HSE06 run on 4H-SiC [No. 186], complex of a scandium substitutional on silicon and a carbon interstitial (Sc_Si–C_i), 4H polytype, charge -2, spin 1/2, on the quasi-cubic site of Si, about Cs symmetry, nucleus: Si with 5 C at 1.86 to 1.94 Å, 1.86 Å from the atom with the most spin (remark: the isotropic part lacks core polarization) finished: isotropic hyperfine interaction with the ²⁹Si nucleus = 35.4 MHz, anisotropic ²⁹Si hyperfine constant b (A∥ = a + 2b) = -1.62 MHz
r²SCAN on HSE06 geometries run on Si, complex of a substitutional gold dopant and a substitutional antimony dopant (Au_Si–Sb_Si), charge -1, spin 1/2, about Cs symmetry, nucleus: Si with 4 Si at 2.36 to 2.37 Å, 5.89 Å from the atom with the most spin, mean of 2 alike (remark: the isotropic part lacks core polarization) finished: isotropic hyperfine interaction with the ²⁹Si nucleus = -36.4 MHz, anisotropic ²⁹Si hyperfine constant b (A∥ = a + 2b) = -4.28 MHz